DFT results

NbSeTe, sheet; DFT-r2SCAN; mean distance to the nearest neighbour: 2.672 Å; height between the outermost atoms: 3.463 Å; lattice constant a: 3.599 Å; mean distance from the Nb site to its 6 nearest neighbours: 2.708 Å
Y2Cu2Te (No. 187); DFT-HSE06; theoretical band gap: 0.00 eV
FePd3Ni4 (No. 71); EAM (force field); bulk modulus: 153 GPa
Sr2SnS3 (C2/c); DFT-PBEsol (remark: doubtful); mean electron effective mass: 0.45 electron masses
IrPTe (No. 14); mBEEF; mean electron effective mass: 0.69 electron masses
C6H6O7 (P212121), at 0.5 GPa; rVV10 (remark: doubtful); mean electron effective mass: 5.67 electron masses
C7H10O5 (P21), at 3 GPa; PET-OMAD-S+D3(BJ) (machine-learned potential) (remark: without LO-TO splitting); highest zone-center phonon frequency: 3092 cm⁻¹
Cd2Sn2ZnSe5 (No. 160), P = 4.5 GPa; DFT-r2SCAN; density of states within about 0.2 eV of the Fermi level: 0.081 states/eV per atom
RaNiCl6 (No. 166); DFT-PBEsol; formation energy: -1.21 eV per atom
CaB2O3F2 (No. 157); DFT-r2SCAN; hole mass (harmonic mean over directions): 1.659 m_e; elastic constant C11: 260.4 GPa; elastic constant C12: 81.46 GPa; elastic constant C13: 14.61 GPa; elastic constant C33: 141.1 GPa
MoPtGa (No. 65), +2% [100] uniaxial strain; PBEsol+DMFT; largest lasting moment of a d shell in the paramagnet: 0.201 μB; largest instantaneous moment of a d shell: 1.789 μB; mass enhancement of the quasiparticles: 1.144
Ag3Cl5 (No. 12); TPSS; density of states within about 0.2 eV of the Fermi level: 0.318 states/eV per atom
Mg2Co2Sn (No. 127); DFT-PBEsol; formation energy: -0.02 eV per atom
CdCr2Si2O8 (P-3c1); PBE+U; volume: 13.8 Å³ per atom
TiRhCoCd (F-43m); DFT-PBEsol; density of states within about 0.4 eV of the Fermi level: 0.468 states/eV per atom
ordered Mg0.5Cd0.5Zn2Rh4Si (No. 139); WC; density of states within about 0.4 eV of the Fermi level: 0.349 states/eV per atom
ordered Ga0.5In0.5P0.5As0.5 (No. 25), P = 2 GPa; DFT-HSE06; volume: 23.5 Å³ per atom
MnPd8 (No. 139), ε_biax = -1% in the (110) plane; DFT-HSE06; density of states within about 0.2 eV of the Fermi level: 0.431 states/eV per atom; spin polarisation near the Fermi level: -59.41 %; largest spin moment on one atom: 4.424 μB; energy relative to the unstrained cell: 1.907 meV/atom; mean in-plane stress, positive in tension: -2.079 GPa
HfZrTaSe6 (Cm); rVV10; theoretical band gap: 0.00 eV
Hf5Ga3 (No. 193), ε_biax = +1.6% in the (0001) plane; DFT-r2SCAN; density of states within about 0.4 eV of the Fermi level: 0.700 states/eV per atom; energy relative to the unstrained cell: 9.027 meV/atom; mean in-plane stress, positive in tension: 4.544 GPa
LiBaOH (No. 129); DSH; theoretical smallest direct gap: 4.207 eV
VGaO3 (No. 194); v2-sregTM; reflectance at 589 nm: 14.17 %; refractive index at 589 nm: 2.188; extinction coefficient at 589 nm: 0.185; refractive index at 193 nm: 2.421; extinction coefficient at 193 nm: 1.291
In6Ag2Ga (No. 164), using the Mg6Ag2Ga cell parameters; revTPSS; theoretical band gap: 0.00 eV
Hf2TiSSe5 (P3m1), +1.5% biaxial strain in the (0001) plane; HSE06+D3; strain normal to the (0001) plane: -0.536 %
RhSn2 (No. 64), ε_biax = +2% in the (010) plane; HSE12; theoretical band gap: 0.00 eV [measured: unstrained RhSn2 (C16, I4/mcm): band gap 0 eV (a metal, no gap)]
Ba2CaRuSe6 (No. 87), ε_biax = +2.4% in the (001) plane; DFT-PBEsol; density of states within about 0.2 eV of the Fermi level: 0.785 states/eV per atom; spin polarisation near the Fermi level: -31.68 %; largest spin moment on one atom: 0.668 μB; energy relative to the unstrained cell: 10.88 meV/atom; mean in-plane stress, positive in tension: 2.418 GPa
ordered Ba0.5Sr0.5MgSi (No. 99), -3.6% [100] uniaxial strain; DFT-HSE06; theoretical band gap: 0.00 eV
ordered GaTe0.5Se0.25S0.25 (No. 6), +2% [010] uniaxial strain; HSE06+D3; energy relative to the unstrained cell: 2.624 meV/atom; uniaxial stress, positive in tension: 1.482 GPa
FrAgCu2S2 (No. 15), P-1 configuration; PET-MAD-S 1.6 (machine-learned potential) (remark: doubtful: it relaxed to a cell whose proportions differ from the given one's by over 8%); formation energy: -0.56 eV per atom
PbHgS2 (C2/m); MACE-MPA-0 (machine-learned potential); shear modulus (Hill average): 8.51 GPa; Young's modulus (Hill average): 24.26 GPa; Poisson's ratio (Hill average): 0.426; longitudinal speed of sound in a polycrystal: 2.852 km/s; transverse speed of sound in a polycrystal: 1.025 km/s; elastic Debye temperature: 119.8 K
PtFeCo6 (Cmmm); PET-OMat-S (machine-learned potential) (remark: without LO-TO splitting); highest zone-center phonon frequency: 259 cm⁻¹
COSe (R3m), +1.5% biaxial strain in the (10-10) plane; TASK (remark: doubtful); mean electron effective mass: 3.02 electron masses